Simulation summary

formula  space group  system  theory  remark  result
BaTa2N4  Cc  p-type transport  HSE06+SOC  -  Seebeck coefficient at 900 K (doping 1e+18 per cm³) 780 μV/K; Seebeck coefficient at 900 K (doping 1e+19 per cm³) 582 μV/K; Seebeck coefficient at 900 K (doping 1e+20 per cm³) 384 μV/K; Seebeck coefficient at 900 K (doping 1e+21 per cm³) 189 μV/K
Al7Te10  R32  -  r²SCAN and r²SCAN+rVV10  -  static dielectric constant 9.4
Nd4O4Se3  Amm2  T/K = 300  DFT (r2SCAN)  -  lattice thermal conductivity (a) 5.4 W/(m K); lattice thermal conductivity (b) 6.9 W/(m K); lattice thermal conductivity (c) 2.9 W/(m K)
Sr2SiO4  Fddd  at 600 K  DFT (r2SCAN)  -  median free path (heat carriers) 8.8 nm; median speed (heat carriers) 2.7 km/s; median lifetime (heat carriers) 2.8 ps
silver lanthanum double molybdate (LaAgMo2O8)  I-4  T/K = 300  DFT (r2SCAN)  -  lattice thermal conductivity (a) 1.8 W/(m K); lattice thermal conductivity (b) 1.8 W/(m K); lattice thermal conductivity (c) 1.5 W/(m K)
LaCuIn  P-62m  -  DFT (r2SCAN)  -  rms displacement along one axis at 0 K (La) 0.039 Å; rms displacement along one axis at 0 K (Cu) 0.051 Å; rms displacement along one axis at 0 K (In) 0.040 Å
Sr2BiVO6  Cmc2_1  -  DFT (r2SCAN)  -  switching barrier upper bound 142 meV/atom; polar well depth upper bound 142 meV/atom; ideal switching field upper bound 566 MV/cm; non-polar reference's energy above the crystal 142 meV/atom
Mg3HfTi2N6  C2/m  -  DFT (r2SCAN)  has imaginary modes  most imaginary phonon frequency -107 cm-1; highest phonon frequency 729 cm-1
ZrRh3B  Pm-3m  p-type transport  HSE06+SOC  -  highest power factor over relaxation time (300 K) 19 ×10¹⁰ W/(m K² s); highest power factor over relaxation time (600 K) 46 ×10¹⁰ W/(m K² s); highest power factor over relaxation time (900 K) 72 ×10¹⁰ W/(m K² s)
In2AlSb3  I-4m2  -  r²SCAN+rVV10  -  vibrational free energy (50 K) 25 meV/atom; vibrational free energy (100 K) 19 meV/atom; vibrational free energy (200 K) -6 meV/atom; vibrational free energy (298 K) -42 meV/atom; vibrational free energy (600 K) -196 meV/atom; vibrational free energy (1000 K) -460 meV/atom
Sr3SnSe4  Pmm2  -  r²SCAN+rVV10  -  highest mode slope 5.7 cm-1/GPa; highest mode Gruneisen parameter 1.50; least Gruneisen parameter of modes from 50 cm-1 -1.0; bulk modulus 45 GPa
barium dihydride (BaH2)  P6_3/mmc  n-type carriers  r²SCAN+SOC  -  highest power factor over relaxation time (300 K) 11 ×10¹⁰ W/(m K² s); highest power factor over relaxation time (600 K) 32 ×10¹⁰ W/(m K² s); highest power factor over relaxation time (900 K) 57 ×10¹⁰ W/(m K² s)